GGA-PBEsol predicts that trigonal BaLaZn2Ga2 (P-3m1) has a volume of 25 Å^3/atom.
GGA-PBEsol predicts that tetragonal InGa2P2As (I-4m2) has a volume of 23 Å^3/atom.